{"formula": "Ta2Nb2Mo3Pt", "sg": "Pmmm", "xc": "LDA", "remark": "doubtful: it includes the strain energy of another functional's geometry", "mixing energy relative to Nb₄Mo₃Pt and Ta₄Mo₃Pt in the Pmmm structure [meV per atom]": 0.036}
{"formula": "AgSnBi", "sg": "F-43m, no. 216", "xc": "PBEsol", "bulk modulus [GPa]": 65}
{"formula": "BSiPN₄", "sg": "R3, no. 146", "case": "+4.5% (10-10) biaxial strain, out-of-plane dimension fixed", "xc": "r2SCAN", "average distance from each atom to its closest neighbor [Å]": 1.530, "distance from boron to the closest atom in its first coordination shell [Å]": 1.467, "longest B bond length in the first coordination shell [Å]": 1.499}
{"formula": "hcp rhodium", "sg": "P6₃/mmc, no. 194", "xc": "r2SCAN", "remark": "doubtful", "avg. Fermi velocity v_F [10⁵ m/s]": 3.894}